Experiment gives GeO2 (rutile, P42/mnm) a bulk modulus of 258 GPa (K' assumed 7). According to r2SCAN, GeO2 (space group C2) has a rate of change of the band gap with pressure of 46.3 meV/GPa, a calculated band-gap deformation potential dE_g/d ln V of -1.29 eV, a calculated hydrostatic deformation potential of the lowest direct gap (dE/d ln V) of -1.50 eV and a K of 27.9 GPa.
According to r2SCAN shifted to the HSE06 gap, Ba2CaWO6 (space group I4/m) has a direct absorption edge (α = 1 μm⁻¹) of 4.74 eV, a calculated absorption onset energy minus bandgap of 0.39 eV, a direct absorption edge (α = 10 μm⁻¹) of 4.88 eV, a direct absorption coefficient at 589 nm of 0.00 per μm and a limiting efficiency of a 0.5-micrometre-thick solar cell based on the direct absorption spectrum of 0.0 %.
According to r2SCAN shifted to the HSE06 gap + spin-orbit coupling, CsZnI3 (space group Cmc21) has a long-wavelength index of refraction of 1.95, an ε_inf of 3.80, a refractive index at a wavelength of 589 nm of 2.01, a long-wavelength birefringence of 0.068, a birefringence Δn at 589 nm of 0.081 and an Abbe coefficient of 20.
According to r2SCAN, alpha-Ca3Al2N4 has a C44 of 79.7 GPa, a C55 of 87.1 GPa, a C66 of 81.3 GPa, a C15 of 7.9 GPa, a C25 of -18.1 GPa and a C35 of 3.1 GPa.
According to r2SCAN+rVV10, C8H8O5 (space group P-1) has a hull distance of 225 meV per atom, an atomisation energy per atom of 4.99 eV per atom and a crystallographic density D_x of 1.59 g/cm3.
At the r2SCAN level, Hf3O3N2 (space group Cmc21) shows a m*_h,∥c of 1.2 m0, a hole effective mass along [010] of 4.1 m0 and an effective hole mass parallel to a of 12 m0.
At the r2SCAN level, CeRu2CP (space group Cmcm) shows a plasma energy of 2.04 eV, a Fermi velocity v_F (rms) of 2.48 ×10⁵ m/s, a bulk resistivity × electron mean free path of 32.7 ×10⁻¹⁶ Ω m², a minimum plasma frequency of 1.59 eV, a Drude plasma energy (maximum over directions) of 2.45 eV and a ρλ along the most favorable axis of 26.5 ×10⁻¹⁶ Ω m².
At the r2SCAN level, NiPt5 (space group C2/m) shows a N(E_F) including spin-orbit coupling of 0.95 per eV per atom and an atomisation energy per atom including spin-orbit effects of 5.11 eV per atom.
At the HSE06 level, Na2MoS4 (space group P21/m) shows a calculated E_g^dir of 2.06 eV and a calculated E_g^SOC of 1.95 eV.
At the r2SCAN level, CaPd8Ga4 (space group I4/mmm) shows a ρ × λ (worst axis) of 16.9 ×10⁻¹⁶ Ω m².
At the r2SCAN+rVV10 level, CsK2Au3As2 (space group R-3m) shows a hull distance of 0.0 meV per atom, an atomisation energy per atom of 3.10 eV per atom, a crystallographic density D_x of 7.04 g/cm3 and a SOC-corrected formation energy of -0.570 eV per atom.
According to r2SCAN, Sc6Co2In (space group Immm) has a volume per atom of 20.3 Å^3/atom.
According to r2SCAN + spin-orbit coupling, SrLa2P2N6 (space group P-1) has a valence-band spin-splitting energy of 0.00 meV, a VB spin-splitting coefficient α of 0.00 eV Å, a SOC-induced conduction-band spin splitting of 0.00 meV and a linear spin-splitting coefficient of the conduction band of 0.00 eV Å.
At the r2SCAN level, YPdGa3 (space group Pnma) shows a mean ε2 over 800–2500 nm (interband only, no Drude term) of 38.
At the r2SCAN level, TiMo5Si2 (space group P-4m2) shows an unscreened intraband plasma energy of 4.48 eV, a smallest eigenvalue of the unscreened plasma frequency tensor of 4.01 eV, an energy of the lowest-lying plasmon of 21.67 eV, a fraction of incident sunlight absorbed by an opaque specimen of 39 %, a visible light transmission (VLT) through a 10 nm film of 12 % and a hyperbolic spectral bandwidth Δ(ħω) of 0.00 eV.
According to r2SCAN, Mo3Cr2MnB4 (space group Amm2) has a C44 of 186 GPa, a C55 of 214 GPa and a C66 of 241 GPa.
According to r2SCAN, YCuAl11 (space group C2/m) has an average atomic basin volume of yttrium from Bader analysis of 16.7 Å3, an average atomic basin volume of copper from Bader analysis of 19.9 Å3 and an average atomic basin volume of aluminum from Bader analysis of 16.5 Å3.
At the r2SCAN+rVV10 level, Zr(IO3)4 (space group P4/n) shows a formation energy per atom of -0.95 eV per atom.
According to r2SCAN, MgCuGe (space group P4/nmm) has a copper 3d occupation number per atom of 9.7, a normalized first moment of the occupied Cu 3d projected density of states about E_F of -3.52 eV, a germanium 4s occupation number per atom of 1.7, a normalized first moment of the occupied Ge 4s projected density of states about E_F of -8.77 eV, a germanium 4p occupation number per atom of 3.9 and a normalized first moment of the occupied Ge 4p projected density of states about E_F of -2.99 eV.
At the r2SCAN level, Sr2Au4In3Ga (space group P-4m2) shows a calculated E_g^SOC of 0.00 eV.
According to r2SCAN, BiAlTaO6 (space group P312) has a N(E_F) including spin-orbit coupling of 0.31 per eV per atom.
At the r2SCAN+rVV10 level, Bi3InTe4 (space group I4/mmm) shows a calculated energy gap of 0.00 eV.
At the r2SCAN+rVV10 level, La6CuSe5 (space group C2/m) shows a spectral reflectance R(λ) at 450 nm of 22 %, a spectral reflectance R(λ) at 550 nm of 14 %, a spectral reflectance R(λ) at 633 nm of 44 % and a spectral reflectance R(λ) at 650 nm of 47 %.
According to r2SCAN, ScFeRh14 (space group P4/mmm) has a formation energy per atom of -0.17 eV per atom.